r2SCAN+rVV10 gives V5Te8 in C2/m a C44 of 39.3 GPa, a C55 of 39.2 GPa, a C66 of 40.7 GPa, a C15 of -0.9 GPa, a C25 of -5.5 GPa and a C35 of 6.0 GPa.
r2SCAN+U gives RuNiLiNa3O6 in C2 a hole mass along the b-axis of 6.3 m₀, a hole mass 3° off the a-axis of 7.1 m₀ and a hole effective mass at 3 degrees from the direction perpendicular to the ab plane of 21 m₀.